Relaxed structures from a DFT study of these cases:
- a 2-atom Mn cluster on Ag(111)
- a single Mn adatom on Ag(111)
- a 3-atom Mn cluster on Ag(111)
- a 4-atom Mn cluster on Ag(111)
- a 5-atom Mn cluster on Ag(111)
- a 6-atom Mn cluster on Ag(111)

They can include metastable forms and reference structures, such as a clean host or a free molecule. Learned potentials proposed many of the starting structures, and made any amorphous part.

A slab (Ag64Mn3, net moment 4.7 μB), relaxed in r2SCAN+rVV10 with the first 32 atoms held:
67
Lattice="11.5315 0 0 5.7657 9.9866 0 0 0 25.6" pbc="T T F"
Ag 1.441 0.832 2
Ag 4.324 0.832 2
Ag 7.207 0.832 2
Ag 10.09 0.832 2
Ag 2.883 3.329 2
Ag 5.766 3.329 2
Ag 8.649 3.329 2
Ag 11.532 3.329 2
Ag 4.324 5.826 2
Ag 7.207 5.826 2
Ag 10.09 5.826 2
Ag 12.973 5.826 2
Ag 5.766 8.322 2
Ag 8.649 8.322 2
Ag 11.532 8.322 2
Ag 14.414 8.322 2
Ag 2.883 1.664 4.354
Ag 5.766 1.664 4.354
Ag 8.649 1.664 4.354
Ag 11.532 1.664 4.354
Ag 4.324 4.161 4.354
Ag 7.207 4.161 4.354
Ag 10.09 4.161 4.354
Ag 12.973 4.161 4.354
Ag 5.766 6.658 4.354
Ag 8.649 6.658 4.354
Ag 11.532 6.658 4.354
Ag 14.414 6.658 4.354
Ag 7.207 9.154 4.354
Ag 10.09 9.154 4.354
Ag 12.973 9.154 4.354
Ag 15.856 9.154 4.354
Ag 0.008 0.004 6.681
Ag 2.885 0.003 6.691
Ag 5.761 0.005 6.681
Ag 1.445 2.499 6.668
Ag 4.324 2.499 6.667
Ag 7.211 2.497 6.664
Ag 10.09 2.497 6.664
Ag 2.885 4.994 6.674
Ag 5.767 4.998 6.669
Ag 8.65 4.998 6.696
Ag 11.533 4.997 6.669
Ag 4.326 7.488 6.677
Ag 7.208 7.485 6.688
Ag 10.094 7.485 6.688
Ag 12.975 7.489 6.676
Ag 14.416 9.985 6.672
Ag 1.439 0.841 9.042
Ag 4.332 0.842 9.043
Ag 7.214 0.829 9.012
Ag 10.089 0.829 9.012
Ag 2.884 3.301 9.014
Ag 5.805 3.318 8.994
Ag 8.651 3.324 9.017
Ag 11.498 3.318 8.995
Ag 7.197 5.82 9.049
Ag 10.105 5.82 9.05
Ag 4.329 5.85 9.031
Ag 12.973 5.853 9.029
Ag 5.772 8.329 9.017
Ag 8.651 8.319 9.013
Ag 11.53 8.33 9.017
Ag 14.417 8.328 9.015
Mn 4.394 4.116 11.125
Mn 12.909 4.128 11.125
Mn 2.883 3.885 13.302

A slab (Ag64Mn3, net moment 4.5 μB), relaxed in RPBE with the first 32 atoms held:
67
Lattice="11.9102 0 0 5.9551 10.3145 0 0 0 26.4407" pbc="T T F"
Ag 1.488 0.859 2.066
Ag 4.466 0.859 2.066
Ag 7.444 0.859 2.066
Ag 10.421 0.859 2.066
Ag 2.978 3.438 2.066
Ag 5.955 3.438 2.066
Ag 8.933 3.438 2.066
Ag 11.911 3.438 2.066
Ag 4.466 6.017 2.066
Ag 7.444 6.017 2.066
Ag 10.421 6.017 2.066
Ag 13.399 6.017 2.066
Ag 5.955 8.595 2.066
Ag 8.933 8.595 2.066
Ag 11.911 8.595 2.066
Ag 14.887 8.595 2.066
Ag 2.978 1.719 4.497
Ag 5.955 1.719 4.497
Ag 8.933 1.719 4.497
Ag 11.911 1.719 4.497
Ag 4.466 4.298 4.497
Ag 7.444 4.298 4.497
Ag 10.421 4.298 4.497
Ag 13.399 4.298 4.497
Ag 5.955 6.877 4.497
Ag 8.933 6.877 4.497
Ag 11.911 6.877 4.497
Ag 14.887 6.877 4.497
Ag 7.444 9.455 4.497
Ag 10.421 9.455 4.497
Ag 13.399 9.455 4.497
Ag 16.377 9.455 4.497
Ag 8.935 0.004 6.874
Ag 1.489 2.575 6.894
Ag 4.467 2.587 6.9
Ag 7.446 2.58 6.894
Ag 10.425 2.572 6.891
Ag 5.96 5.157 6.874
Ag 8.928 5.163 6.891
Ag 11.925 5.165 6.899
Ag 14.883 5.157 6.879
Ag 4.465 7.735 6.9
Ag 7.439 7.732 6.888
Ag 10.419 7.738 6.894
Ag 13.396 7.732 6.88
Ag 8.925 10.31 6.899
Ag 11.918 10.31 6.9
Ag 17.86 10.312 6.888
Ag 1.482 0.867 9.324
Ag 4.463 0.858 9.291
Ag 7.442 0.876 9.32
Ag 2.965 3.43 9.321
Ag 5.969 3.428 9.32
Ag 8.943 3.444 9.296
Ag 11.911 3.446 9.3
Ag 4.476 5.929 9.271
Ag 7.46 6.001 9.35
Ag 10.429 6.013 9.3
Ag 6.008 8.626 9.307
Ag 8.936 8.585 9.324
Ag 11.897 8.588 9.321
Ag 14.816 8.648 9.272
Ag 10.416 0.88 9.35
Ag 13.41 6.023 9.38
Mn 15.093 6.994 11.448
Mn 5.846 6.929 11.466
Mn 16.368 9.333 11.465

A slab (Ag64Mn3, net moment 4.5 μB), relaxed in PBEsol with the first 32 atoms held:
67
Lattice="11.467 0 0 5.7335 9.9307 0 0 0 25.4569" pbc="T T F"
Ag 1.433 0.827 1.989
Ag 4.3 0.827 1.989
Ag 7.167 0.827 1.989
Ag 10.034 0.827 1.989
Ag 2.867 3.31 1.989
Ag 5.734 3.31 1.989
Ag 8.601 3.31 1.989
Ag 11.467 3.31 1.989
Ag 4.3 5.793 1.989
Ag 7.167 5.793 1.989
Ag 10.034 5.793 1.989
Ag 12.901 5.793 1.989
Ag 5.734 8.275 1.989
Ag 8.601 8.275 1.989
Ag 11.467 8.275 1.989
Ag 14.333 8.275 1.989
Ag 2.867 1.655 4.33
Ag 5.734 1.655 4.33
Ag 8.601 1.655 4.33
Ag 11.467 1.655 4.33
Ag 4.3 4.138 4.33
Ag 7.167 4.138 4.33
Ag 10.034 4.138 4.33
Ag 12.901 4.138 4.33
Ag 5.734 6.621 4.33
Ag 8.601 6.621 4.33
Ag 11.467 6.621 4.33
Ag 14.333 6.621 4.33
Ag 7.167 9.103 4.33
Ag 10.034 9.103 4.33
Ag 12.9 9.103 4.33
Ag 15.767 9.103 4.33
Ag 8.602 0.009 6.62
Ag 11.463 0.001 6.634
Ag 1.434 2.478 6.644
Ag 7.168 2.483 6.647
Ag 10.037 2.481 6.637
Ag 5.742 4.962 6.62
Ag 8.601 4.968 6.637
Ag 11.476 4.97 6.644
Ag 14.326 4.962 6.625
Ag 4.3 7.448 6.643
Ag 7.166 7.444 6.635
Ag 12.893 7.443 6.626
Ag 10.03 7.45 6.644
Ag 4.301 2.49 6.651
Ag 8.594 9.927 6.651
Ag 11.474 9.927 6.651
Ag 4.298 0.826 8.949
Ag 4.309 5.709 8.91
Ag 14.266 8.325 8.91
Ag 1.429 0.835 8.98
Ag 7.165 0.843 8.981
Ag 10.029 0.853 8.986
Ag 2.855 3.301 8.978
Ag 5.746 3.301 8.98
Ag 8.61 3.316 8.955
Ag 11.469 3.318 8.957
Ag 7.187 5.775 8.986
Ag 10.041 5.79 8.957
Ag 12.905 5.795 9.012
Ag 5.781 8.303 8.95
Ag 8.604 8.268 8.98
Ag 11.453 8.27 8.978
Mn 5.627 6.661 11.025
Mn 14.544 6.742 11.006
Mn 15.75 8.99 11.025

A slab (Ag64Mn3, net moment 4.5 μB), relaxed in RPBE with the first 32 atoms held:
67
Lattice="11.9102 0 0 5.9551 10.3145 0 0 0 26.4407" pbc="T T F"
Ag 1.488 0.859 2.066
Ag 4.466 0.859 2.066
Ag 7.444 0.859 2.066
Ag 10.421 0.859 2.066
Ag 2.978 3.438 2.066
Ag 5.955 3.438 2.066
Ag 8.933 3.438 2.066
Ag 11.911 3.438 2.066
Ag 4.466 6.017 2.066
Ag 7.444 6.017 2.066
Ag 10.421 6.017 2.066
Ag 13.399 6.017 2.066
Ag 5.955 8.595 2.066
Ag 8.933 8.595 2.066
Ag 11.911 8.595 2.066
Ag 14.887 8.595 2.066
Ag 2.978 1.719 4.497
Ag 5.955 1.719 4.497
Ag 8.933 1.719 4.497
Ag 11.911 1.719 4.497
Ag 4.466 4.298 4.497
Ag 7.444 4.298 4.497
Ag 10.421 4.298 4.497
Ag 13.399 4.298 4.497
Ag 5.955 6.877 4.497
Ag 8.933 6.877 4.497
Ag 11.911 6.877 4.497
Ag 14.887 6.877 4.497
Ag 7.444 9.455 4.497
Ag 10.421 9.455 4.497
Ag 13.399 9.455 4.497
Ag 16.377 9.455 4.497
Ag 0.004 0.001 6.887
Ag 2.977 0.002 6.9
Ag 5.95 0.001 6.887
Ag 4.468 2.58 6.878
Ag 7.437 2.583 6.885
Ag 10.428 2.583 6.885
Ag 13.397 2.58 6.878
Ag 2.977 5.156 6.885
Ag 5.951 5.156 6.888
Ag 8.932 5.161 6.902
Ag 11.914 5.156 6.888
Ag 4.465 7.724 6.892
Ag 7.441 7.727 6.892
Ag 10.423 7.727 6.892
Ag 13.399 7.724 6.893
Ag 14.887 10.31 6.879
Ag 1.477 0.864 9.322
Ag 4.476 0.864 9.323
Ag 7.448 0.857 9.289
Ag 10.416 0.857 9.29
Ag 2.978 3.385 9.291
Ag 5.976 3.434 9.336
Ag 8.932 3.432 9.29
Ag 11.888 3.434 9.337
Ag 4.467 6.034 9.339
Ag 7.43 6.011 9.326
Ag 10.434 6.011 9.326
Ag 13.397 6.033 9.341
Ag 5.957 8.599 9.293
Ag 8.932 8.588 9.293
Ag 11.907 8.599 9.293
Ag 14.887 8.598 9.298
Mn 4.395 4.25 11.475
Mn 13.471 4.245 11.476
Mn 2.976 4.774 13.608

A slab (Ag64Mn3, net moment 4.5 μB), relaxed in PBEsol with the first 32 atoms held:
67
Lattice="11.467 0 0 5.7335 9.9307 0 0 0 25.4569" pbc="T T F"
Ag 1.433 0.827 1.989
Ag 4.3 0.827 1.989
Ag 7.167 0.827 1.989
Ag 10.034 0.827 1.989
Ag 2.867 3.31 1.989
Ag 5.734 3.31 1.989
Ag 8.601 3.31 1.989
Ag 11.467 3.31 1.989
Ag 4.3 5.793 1.989
Ag 7.167 5.793 1.989
Ag 10.034 5.793 1.989
Ag 12.901 5.793 1.989
Ag 5.734 8.275 1.989
Ag 8.601 8.275 1.989
Ag 11.467 8.275 1.989
Ag 14.333 8.275 1.989
Ag 2.867 1.655 4.33
Ag 5.734 1.655 4.33
Ag 8.601 1.655 4.33
Ag 11.467 1.655 4.33
Ag 4.3 4.138 4.33
Ag 7.167 4.138 4.33
Ag 10.034 4.138 4.33
Ag 12.901 4.138 4.33
Ag 5.734 6.621 4.33
Ag 8.601 6.621 4.33
Ag 11.467 6.621 4.33
Ag 14.333 6.621 4.33
Ag 7.167 9.103 4.33
Ag 10.034 9.103 4.33
Ag 12.9 9.103 4.33
Ag 15.767 9.103 4.33
Ag 0.004 0.001 6.645
Ag 5.73 0.001 6.645
Ag 4.304 2.484 6.633
Ag 7.165 2.48 6.636
Ag 10.036 2.48 6.636
Ag 12.897 2.484 6.634
Ag 2.867 4.965 6.643
Ag 5.741 4.959 6.62
Ag 8.6 4.964 6.646
Ag 11.46 4.959 6.62
Ag 12.901 7.456 6.627
Ag 15.767 7.456 6.626
Ag 14.334 9.92 6.644
Ag 2.867 0.007 6.651
Ag 7.161 7.443 6.651
Ag 10.04 7.443 6.651
Ag 2.867 3.253 8.948
Ag 4.375 5.826 8.911
Ag 12.826 5.826 8.912
Ag 8.6 8.278 8.949
Ag 1.424 0.828 8.982
Ag 4.31 0.828 8.981
Ag 7.173 0.822 8.958
Ag 10.028 0.822 8.958
Ag 5.76 3.3 8.985
Ag 8.6 3.299 8.955
Ag 11.441 3.301 8.985
Ag 7.181 5.787 8.98
Ag 10.02 5.787 8.98
Ag 5.736 8.289 8.979
Ag 11.465 8.289 8.979
Ag 14.334 8.271 9.013
Mn 4.215 4.203 11.026
Mn 12.988 4.204 11.026
Mn 14.335 6.383 11.011

A slab (Ag64Mn4, net moment 0.7 μB), relaxed in r2SCAN+rVV10 with the first 32 atoms held:
68
Lattice="11.5315 0 0 5.7657 9.9866 0 0 0 25.6" pbc="T T F"
Ag 1.441 0.832 2
Ag 4.324 0.832 2
Ag 7.207 0.832 2
Ag 10.09 0.832 2
Ag 2.883 3.329 2
Ag 5.766 3.329 2
Ag 8.649 3.329 2
Ag 11.532 3.329 2
Ag 4.324 5.826 2
Ag 7.207 5.826 2
Ag 10.09 5.826 2
Ag 12.973 5.826 2
Ag 5.766 8.322 2
Ag 8.649 8.322 2
Ag 11.532 8.322 2
Ag 14.414 8.322 2
Ag 2.883 1.664 4.354
Ag 5.766 1.664 4.354
Ag 8.649 1.664 4.354
Ag 11.532 1.664 4.354
Ag 4.324 4.161 4.354
Ag 7.207 4.161 4.354
Ag 10.09 4.161 4.354
Ag 12.973 4.161 4.354
Ag 5.766 6.658 4.354
Ag 8.649 6.658 4.354
Ag 11.532 6.658 4.354
Ag 14.414 6.658 4.354
Ag 7.207 9.154 4.354
Ag 10.09 9.154 4.354
Ag 12.973 9.154 4.354
Ag 15.856 9.154 4.354
Ag 1.445 2.5 6.689
Ag 4.322 2.493 6.668
Ag 7.21 2.518 6.661
Ag 10.099 2.493 6.668
Ag 2.887 4.998 6.706
Ag 5.767 5.003 6.671
Ag 8.654 5.002 6.671
Ag 11.535 4.997 6.706
Ag 4.327 7.487 6.689
Ag 7.21 7.488 6.681
Ag 10.095 7.487 6.689
Ag 12.976 7.497 6.686
Ag 5.766 9.985 6.681
Ag 8.655 9.985 6.68
Ag 11.526 9.981 6.659
Ag 14.426 9.981 6.659
Ag 7.211 0.852 8.913
Ag 1.446 0.826 9.019
Ag 4.306 0.814 9.048
Ag 10.118 0.813 9.049
Ag 2.874 3.323 9.043
Ag 11.548 3.322 9.045
Ag 5.702 3.363 8.996
Ag 8.722 3.362 8.996
Ag 5.776 8.319 9.027
Ag 8.649 8.32 9.026
Ag 4.336 5.834 9.064
Ag 7.212 5.842 9.051
Ag 10.089 5.834 9.06
Ag 12.978 5.843 9.053
Ag 11.519 8.306 9.052
Ag 14.438 8.304 9.051
Mn 7.215 4.068 11.136
Mn 5.818 1.69 11.17
Mn 8.609 1.69 11.17
Mn 12.982 9.28 11.158

A slab (Ag64Mn4, net moment 0.6 μB), relaxed in r2SCAN+rVV10 with the first 32 atoms held:
68
Lattice="11.5315 0 0 5.7657 9.9866 0 0 0 25.6" pbc="T T F"
Ag 1.441 0.832 2
Ag 4.324 0.832 2
Ag 7.207 0.832 2
Ag 10.09 0.832 2
Ag 2.883 3.329 2
Ag 5.766 3.329 2
Ag 8.649 3.329 2
Ag 11.532 3.329 2
Ag 4.324 5.826 2
Ag 7.207 5.826 2
Ag 10.09 5.826 2
Ag 12.973 5.826 2
Ag 5.766 8.322 2
Ag 8.649 8.322 2
Ag 11.532 8.322 2
Ag 14.414 8.322 2
Ag 2.883 1.664 4.354
Ag 5.766 1.664 4.354
Ag 8.649 1.664 4.354
Ag 11.532 1.664 4.354
Ag 4.324 4.161 4.354
Ag 7.207 4.161 4.354
Ag 10.09 4.161 4.354
Ag 12.973 4.161 4.354
Ag 5.766 6.658 4.354
Ag 8.649 6.658 4.354
Ag 11.532 6.658 4.354
Ag 14.414 6.658 4.354
Ag 7.207 9.154 4.354
Ag 10.09 9.154 4.354
Ag 12.973 9.154 4.354
Ag 15.856 9.154 4.354
Ag 2.88 0.011 6.651
Ag 1.439 2.491 6.686
Ag 4.322 2.509 6.665
Ag 7.2 2.491 6.687
Ag 10.082 2.492 6.685
Ag 2.884 4.994 6.698
Ag 5.763 4.988 6.687
Ag 8.643 4.995 6.684
Ag 11.525 4.994 6.685
Ag 7.192 7.481 6.654
Ag 10.098 7.481 6.651
Ag 12.982 7.481 6.666
Ag 15.849 7.489 6.686
Ag 5.764 9.981 6.684
Ag 11.527 9.983 6.674
Ag 14.406 9.983 6.687
Ag 8.654 8.325 8.907
Ag 10.076 0.829 9.025
Ag 4.306 0.905 8.993
Ag 2.866 3.333 9.044
Ag 8.639 3.319 9.024
Ag 11.519 3.321 9.018
Ag 12.969 5.808 9.044
Ag 11.586 8.269 8.994
Ag 1.403 0.839 9.052
Ag 7.213 0.835 9.055
Ag 5.765 3.324 9.053
Ag 4.331 5.829 9.052
Ag 7.191 5.795 9.054
Ag 10.078 5.789 9.052
Ag 5.729 8.324 9.051
Ag 14.41 8.324 9.054
Mn 11.433 9.93 11.132
Mn 10.073 7.534 11.169
Mn 7.304 7.554 11.156
Mn 8.68 9.956 11.169

A slab (Ag64Mn4, net moment 0.3 μB), relaxed in r2SCAN+rVV10 with the first 32 atoms held:
68
Lattice="11.5315 0 0 5.7657 9.9866 0 0 0 25.6" pbc="T T F"
Ag 1.441 0.832 2
Ag 4.324 0.832 2
Ag 7.207 0.832 2
Ag 10.09 0.832 2
Ag 2.883 3.329 2
Ag 5.766 3.329 2
Ag 8.649 3.329 2
Ag 11.532 3.329 2
Ag 4.324 5.826 2
Ag 7.207 5.826 2
Ag 10.09 5.826 2
Ag 12.973 5.826 2
Ag 5.766 8.322 2
Ag 8.649 8.322 2
Ag 11.532 8.322 2
Ag 14.414 8.322 2
Ag 2.883 1.664 4.354
Ag 5.766 1.664 4.354
Ag 8.649 1.664 4.354
Ag 11.532 1.664 4.354
Ag 4.324 4.161 4.354
Ag 7.207 4.161 4.354
Ag 10.09 4.161 4.354
Ag 12.973 4.161 4.354
Ag 5.766 6.658 4.354
Ag 8.649 6.658 4.354
Ag 11.532 6.658 4.354
Ag 14.414 6.658 4.354
Ag 7.207 9.154 4.354
Ag 10.09 9.154 4.354
Ag 12.973 9.154 4.354
Ag 15.856 9.154 4.354
Ag 2.885 0.002 6.69
Ag 8.651 -0.001 6.675
Ag 4.333 2.495 6.693
Ag 7.211 2.508 6.663
Ag 10.091 2.508 6.663
Ag 12.97 2.495 6.693
Ag 5.763 4.996 6.689
Ag 8.651 4.991 6.681
Ag 11.54 4.996 6.688
Ag 14.417 5.002 6.694
Ag 7.21 7.487 6.672
Ag 10.092 7.487 6.671
Ag 12.981 7.496 6.678
Ag 15.853 7.496 6.679
Ag 5.776 9.983 6.657
Ag 11.526 9.984 6.656
Ag 1.451 0.823 9.044
Ag 4.321 0.824 9.044
Ag 7.151 0.865 8.959
Ag 10.15 0.865 8.961
Ag 2.887 3.33 9.01
Ag 5.769 3.34 9.044
Ag 8.652 3.342 9.05
Ag 11.535 3.34 9.043
Ag 4.332 5.834 9.046
Ag 7.216 5.818 9.027
Ag 10.089 5.819 9.025
Ag 12.973 5.834 9.045
Ag 5.799 8.305 9.016
Ag 8.652 8.312 9.02
Ag 11.505 8.305 9.014
Ag 14.418 8.3 9.05
Mn 8.648 1.53 11.147
Mn 12.905 9.236 11.146
Mn 15.928 9.236 11.147
Mn 14.417 9.622 13.27

A slab (Ag64Mn4, net moment 0.2 μB), relaxed in r2SCAN+rVV10 with the first 32 atoms held:
68
Lattice="11.5315 0 0 5.7657 9.9866 0 0 0 25.6" pbc="T T F"
Ag 1.441 0.832 2
Ag 4.324 0.832 2
Ag 7.207 0.832 2
Ag 10.09 0.832 2
Ag 2.883 3.329 2
Ag 5.766 3.329 2
Ag 8.649 3.329 2
Ag 11.532 3.329 2
Ag 4.324 5.826 2
Ag 7.207 5.826 2
Ag 10.09 5.826 2
Ag 12.973 5.826 2
Ag 5.766 8.322 2
Ag 8.649 8.322 2
Ag 11.532 8.322 2
Ag 14.414 8.322 2
Ag 2.883 1.664 4.354
Ag 5.766 1.664 4.354
Ag 8.649 1.664 4.354
Ag 11.532 1.664 4.354
Ag 4.324 4.161 4.354
Ag 7.207 4.161 4.354
Ag 10.09 4.161 4.354
Ag 12.973 4.161 4.354
Ag 5.766 6.658 4.354
Ag 8.649 6.658 4.354
Ag 11.532 6.658 4.354
Ag 14.414 6.658 4.354
Ag 7.207 9.154 4.354
Ag 10.09 9.154 4.354
Ag 12.973 9.154 4.354
Ag 15.856 9.154 4.354
Ag 0.002 0.003 6.679
Ag 2.885 0.004 6.685
Ag 5.768 0.003 6.679
Ag 1.448 2.505 6.688
Ag 4.322 2.505 6.688
Ag 7.207 2.491 6.688
Ag 10.095 2.491 6.688
Ag 2.885 4.995 6.661
Ag 5.78 4.988 6.658
Ag 8.65 4.997 6.691
Ag 11.52 4.988 6.658
Ag 7.207 7.491 6.677
Ag 10.094 7.491 6.677
Ag 12.98 7.496 6.669
Ag 15.852 7.495 6.668
Ag 14.416 9.985 6.687
Ag 1.448 0.842 9.024
Ag 4.323 0.842 9.024
Ag 7.204 0.828 9.044
Ag 10.099 0.828 9.044
Ag 5.772 3.323 9.041
Ag 8.652 3.329 9.012
Ag 11.531 3.322 9.041
Ag 4.386 5.795 8.964
Ag 7.217 5.836 9.044
Ag 10.086 5.836 9.044
Ag 12.917 5.795 8.963
Ag 5.799 8.344 9.02
Ag 8.651 8.331 9.021
Ag 11.503 8.345 9.02
Ag 2.886 3.322 9.061
Ag 14.417 8.348 9.051
Mn 4.397 7.424 11.149
Mn 12.905 7.424 11.149
Mn 14.416 5.154 11.156
Mn 14.416 7.061 13.28

A slab (Ag64Mn4, net moment 0.6 μB), relaxed in RPBE with the first 32 atoms held:
68
Lattice="11.9102 0 0 5.9551 10.3145 0 0 0 26.4407" pbc="T T F"
Ag 1.488 0.859 2.066
Ag 4.466 0.859 2.066
Ag 7.444 0.859 2.066
Ag 10.421 0.859 2.066
Ag 2.978 3.438 2.066
Ag 5.955 3.438 2.066
Ag 8.933 3.438 2.066
Ag 11.911 3.438 2.066
Ag 4.466 6.017 2.066
Ag 7.444 6.017 2.066
Ag 10.421 6.017 2.066
Ag 13.399 6.017 2.066
Ag 5.955 8.595 2.066
Ag 8.933 8.595 2.066
Ag 11.911 8.595 2.066
Ag 14.887 8.595 2.066
Ag 2.978 1.719 4.497
Ag 5.955 1.719 4.497
Ag 8.933 1.719 4.497
Ag 11.911 1.719 4.497
Ag 4.466 4.298 4.497
Ag 7.444 4.298 4.497
Ag 10.421 4.298 4.497
Ag 13.399 4.298 4.497
Ag 5.955 6.877 4.497
Ag 8.933 6.877 4.497
Ag 11.911 6.877 4.497
Ag 14.887 6.877 4.497
Ag 7.444 9.455 4.497
Ag 10.421 9.455 4.497
Ag 13.399 9.455 4.497
Ag 16.377 9.455 4.497
Ag 1.489 2.577 6.895
Ag 4.463 2.572 6.882
Ag 7.444 2.606 6.864
Ag 10.425 2.572 6.882
Ag 2.978 5.159 6.912
Ag 5.954 5.163 6.888
Ag 8.934 5.163 6.888
Ag 11.91 5.159 6.912
Ag 7.444 7.721 6.903
Ag 10.431 7.735 6.905
Ag 13.399 7.747 6.903
Ag 16.368 7.735 6.905
Ag 8.94 10.311 6.895
Ag 11.898 10.306 6.866
Ag 14.9 10.306 6.866
Ag 17.858 10.311 6.895
Ag 7.444 0.887 9.16
Ag 1.489 0.845 9.297
Ag 2.958 3.428 9.322
Ag 11.929 3.428 9.322
Ag 5.864 3.47 9.295
Ag 9.023 3.47 9.295
Ag 4.468 6.027 9.339
Ag 10.42 6.027 9.339
Ag 13.399 6.034 9.332
Ag 5.96 8.582 9.307
Ag 8.928 8.583 9.307
Ag 4.443 0.841 9.36
Ag 10.444 0.84 9.361
Ag 7.444 5.994 9.391
Ag 11.903 8.586 9.375
Ag 14.895 8.586 9.375
Mn 6.086 1.715 11.478
Mn 8.803 1.717 11.478
Mn 7.443 4.035 11.469
Mn 13.4 9.722 11.493

A slab (Ag64Mn4, net moment 0.7 μB), relaxed in PBEsol with the first 32 atoms held:
68
Lattice="11.467 0 0 5.7335 9.9307 0 0 0 25.4569" pbc="T T F"
Ag 1.433 0.827 1.989
Ag 4.3 0.827 1.989
Ag 7.167 0.827 1.989
Ag 10.034 0.827 1.989
Ag 2.867 3.31 1.989
Ag 5.734 3.31 1.989
Ag 8.601 3.31 1.989
Ag 11.467 3.31 1.989
Ag 4.3 5.793 1.989
Ag 7.167 5.793 1.989
Ag 10.034 5.793 1.989
Ag 12.901 5.793 1.989
Ag 5.734 8.275 1.989
Ag 8.601 8.275 1.989
Ag 11.467 8.275 1.989
Ag 14.333 8.275 1.989
Ag 2.867 1.655 4.33
Ag 5.734 1.655 4.33
Ag 8.601 1.655 4.33
Ag 11.467 1.655 4.33
Ag 4.3 4.138 4.33
Ag 7.167 4.138 4.33
Ag 10.034 4.138 4.33
Ag 12.901 4.138 4.33
Ag 5.734 6.621 4.33
Ag 8.601 6.621 4.33
Ag 11.467 6.621 4.33
Ag 14.333 6.621 4.33
Ag 7.167 9.103 4.33
Ag 10.034 9.103 4.33
Ag 12.9 9.103 4.33
Ag 15.767 9.103 4.33
Ag 1.433 2.479 6.647
Ag 4.293 2.474 6.63
Ag 7.167 2.513 6.609
Ag 10.041 2.474 6.63
Ag 5.73 4.976 6.636
Ag 8.603 4.976 6.636
Ag 5.732 9.923 6.643
Ag 8.602 9.923 6.643
Ag 11.451 9.922 6.614
Ag 14.35 9.922 6.614
Ag 2.867 4.966 6.66
Ag 11.466 4.965 6.66
Ag 7.167 7.435 6.651
Ag 10.041 7.447 6.653
Ag 15.76 7.447 6.653
Ag 12.9 7.458 6.656
Ag 7.167 0.855 8.806
Ag 5.649 3.338 8.937
Ag 8.684 3.338 8.936
Ag 1.433 0.812 8.957
Ag 4.271 0.806 9.004
Ag 10.062 0.806 9.004
Ag 2.849 3.302 8.979
Ag 11.485 3.301 8.979
Ag 4.297 5.803 8.993
Ag 7.167 5.77 9.03
Ag 10.036 5.803 8.993
Ag 12.9 5.808 8.984
Ag 5.74 8.26 8.964
Ag 8.593 8.26 8.964
Ag 11.457 8.272 9.02
Ag 14.345 8.271 9.019
Mn 5.858 1.639 11.036
Mn 8.477 1.641 11.036
Mn 7.167 3.852 11.037
Mn 12.903 9.373 11.055

A slab (Ag64Mn4, net moment 0.1 μB), relaxed in RPBE with the first 32 atoms held:
68
Lattice="11.9102 0 0 5.9551 10.3145 0 0 0 26.4407" pbc="T T F"
Ag 1.488 0.859 2.066
Ag 4.466 0.859 2.066
Ag 7.444 0.859 2.066
Ag 10.421 0.859 2.066
Ag 2.978 3.438 2.066
Ag 5.955 3.438 2.066
Ag 8.933 3.438 2.066
Ag 11.911 3.438 2.066
Ag 4.466 6.017 2.066
Ag 7.444 6.017 2.066
Ag 10.421 6.017 2.066
Ag 13.399 6.017 2.066
Ag 5.955 8.595 2.066
Ag 8.933 8.595 2.066
Ag 11.911 8.595 2.066
Ag 14.887 8.595 2.066
Ag 2.978 1.719 4.497
Ag 5.955 1.719 4.497
Ag 8.933 1.719 4.497
Ag 11.911 1.719 4.497
Ag 4.466 4.298 4.497
Ag 7.444 4.298 4.497
Ag 10.421 4.298 4.497
Ag 13.399 4.298 4.497
Ag 5.955 6.877 4.497
Ag 8.933 6.877 4.497
Ag 11.911 6.877 4.497
Ag 14.887 6.877 4.497
Ag 7.444 9.455 4.497
Ag 10.421 9.455 4.497
Ag 13.399 9.455 4.497
Ag 16.377 9.455 4.497
Ag 2.978 0 6.897
Ag 8.933 0 6.887
Ag 4.473 2.575 6.9
Ag 7.448 2.585 6.878
Ag 10.418 2.585 6.878
Ag 13.392 2.575 6.9
Ag 8.933 5.145 6.901
Ag 5.951 5.159 6.893
Ag 11.914 5.159 6.893
Ag 14.888 5.165 6.9
Ag 7.439 7.735 6.89
Ag 10.427 7.735 6.89
Ag 13.402 7.744 6.891
Ag 16.373 7.744 6.891
Ag 5.96 10.309 6.871
Ag 11.905 10.31 6.871
Ag 1.5 0.85 9.323
Ag 4.456 0.849 9.323
Ag 7.37 0.893 9.257
Ag 10.496 0.893 9.257
Ag 2.978 3.44 9.29
Ag 5.954 3.452 9.319
Ag 11.911 3.452 9.319
Ag 4.475 6.023 9.324
Ag 7.45 6.01 9.306
Ag 10.415 6.01 9.305
Ag 13.39 6.023 9.324
Ag 5.974 8.585 9.343
Ag 8.932 8.583 9.3
Ag 11.892 8.586 9.344
Ag 14.888 8.553 9.33
Ag 8.933 3.425 9.382
Mn 8.934 1.437 11.495
Mn 13.446 9.544 11.482
Mn 16.33 9.543 11.483
Mn 14.886 10.053 13.579
